Calculated properties

Sr2CuCoSi2 (space group P-4m2) by HSE12s -> magnetic moment 0.29 μB/atom
Na3AuTe2 (space group R-3c) by r2SCAN meta-GGA -> lowest optical phonon frequency at Γ (imaginary shown as negative) 40.85 cm⁻¹, mean electronic dielectric constant ε∞ 5.040, directionally averaged long-wavelength refractive index 2.245, birefringence Δn (ne − no) 0.653
BaSrCrTaO6 (space group F-43m), at 6 GPa by HSE06 hybrid DFT (remark: not the ground state) -> volume per atom 12.2 Å3/atom
Pd4Au (space group Immm) by PET-OMAD-S (machine-learned potential) -> ΔEf -0.03 eV/atom
Cs2Ag2HfSe3S (space group P1) by HSE06 hybrid DFT -> mean S–neighbor distance (3 nearest neighbors) 2.538 angstrom
Ca2Cu (space group I4/mmm) by HISS (remark: doubtful) -> electronic DOS in a window of about ±0.2 eV centered on the Fermi energy 0.731 states/eV per atom
cuprite (dicopper oxide), +2% biaxial strain in the (110) plane by r2SCAN meta-GGA -> energy difference ΔE with respect to the unstrained lattice 1.358 meV per atom, direction-averaged in-plane stress σip (positive for tension) 0.910 GPa
Ba2HFBr2 (space group P-4m2) by optB88-vdW -> stiffness matrix element C13 31.06 GPa, stiffness matrix element C33 53.18 GPa, stiffness matrix element C44 18.75 GPa, Voigt-Reuss-Hill Poisson ratio ν_VRH 0.295, polycrystalline P-wave velocity 3.650 km/s, isotropic aggregate VS 1.967 km/s